Simulation summary

## Al2TaVO8 (Cm), neutral Vac_O (site 7 of 8), 36 atoms per supercell, pure elements as reference
DFT-PBEsol results
formation energy: 4.45 eV

## NaScZn4As4 (P-1), neutral V_Zn (7-fold site), 30 atoms per supercell, pure elements as reference
DFT-PBEsol results
formation energy: 1.34 eV

## cubic perovskite SrHfO3, neutral V_Sr, 40 atoms per supercell, pure elements as reference
DFT (LDA) results
remark: doubtful: it includes the strain energy of another functional's geometry
formation energy: 8.91 eV

## Ni2CuZn (Fm-3m), neutral Ni vacancy, 32-atom cell, from the pure elements
SevenNet-0 (machine-learned potential) results
formation energy: 0.57 eV

## WSSe, neutral Se vacancy in a sheet, 36-atom cell, from the pure elements
SevenNet-l3i5 (machine-learned potential) results
formation energy: 1.98 eV

## HfZrO4 (Pc), neutral Zr vacancy, 24-atom cell, from the pure elements
TPSS results
remark: doubtful: it includes the strain energy of another functional's geometry
formation energy: 16.60 eV

## Sn2S3Se (Cm), neutral Se vacancy (site 2 of 2), 24-atom cell, from the pure elements
MACE-MPA-0+D3(BJ) (machine-learned potential) results
formation energy: 1.54 eV

## Li2IrIn (F-43m), neutral V_Ir, 32 atoms per supercell, pure elements as reference
DFT-PBEsol results
formation energy: 0.24 eV

## W2SSe3 (P3m1), neutral V_Se (site 2 of 3), 24 atoms per supercell, pure elements as reference
PBE+D3(BJ) results
formation energy: 3.03 eV

## HfZrGe2O8 (I-4), neutral H_i, 24 atoms per supercell, pure elements as reference
MACE-MPA-0 (machine-learned potential) results
formation energy: 0.14 eV

## InGaS3 (R3c), neutral Ga vacancy, 30-atom cell, from the pure elements
MACE-MPA-0 (machine-learned potential) results
formation energy: 3.43 eV

## GeSi2C2Sn (P3m1), neutral V_Ge, 24 atoms per supercell, pure elements as reference
optB88-vdW results
remark: doubtful: it includes the strain energy of another functional's geometry
formation energy: 0.53 eV

## Cu2Al3 (P-3m1), neutral V_Cu, 30-atom supercell, Al-rich conditions
PET-MAD-S 1.6 (machine-learned potential) results
formation energy: 0.46 eV

## In3GaSb4 (R3m), neutral V_In (site 1 of 3), 32 atoms per supercell, pure elements as reference
MACE-MPA-0 (machine-learned potential) results
formation energy: 1.24 eV

## magnesite (MgCO3) (R-3c), neutral O vacancy, 40-atom cell, from the pure elements
MACE-MPA-0 (machine-learned potential) results
formation energy: 5.79 eV

## GeSe (Pnma), neutral Se vacancy, under +2% of biaxial strain in the (100) plane, 32-atom cell, Se-rich
DFT (LDA) results
remark: doubtful: it includes the strain energy of another functional's geometry
formation energy: 2.62 eV

## TaMoS2Se2 (P-6m2), neutral V_Mo, 24 atoms per supercell, pure elements as reference
optB88-vdW results
formation energy: 4.71 eV

## PtPd5Si3 (Amm2), neutral Si-on-Pt antisite, 36-atom cell, from the pure elements
MACE-MPA-0 (machine-learned potential) results
formation energy: 1.85 eV

## Hf2Ti2NbN5 (Imm2), neutral V_Hf (site 1 of 2), 50 atoms per supercell, pure elements as reference
DFT-r2SCAN results
remark: doubtful: it includes the strain energy of another functional's geometry
formation energy: 1.87 eV

## TaW2MoS8 (P-6m2), neutral V_W, 36 atoms per supercell, pure elements as reference
PBE+D3(BJ) results
formation energy: 6.46 eV

## cubic Ti2C, neutral V_C, 24-atom supercell, C-rich conditions
MACE-MPA-0 (machine-learned potential) results
formation energy: 2.61 eV

## Zr2CSe (R-3m), neutral N_i, 28 atoms per supercell, pure elements as reference
DFT-PBE results
remark: doubtful: it includes the strain energy of another functional's geometry
formation energy: 1.10 eV

## Sn4GeSi7 (Pm), neutral H interstitial, 24-atom cell, from the pure elements
AM05 results
remark: doubtful: it includes the strain energy of another functional's geometry
formation energy: 1.07 eV

## Ba2ZrNbO6 (Fm-3m), neutral V_Ba, 30 atoms per supercell, pure elements as reference
DFT-PBE results
formation energy: 2.53 eV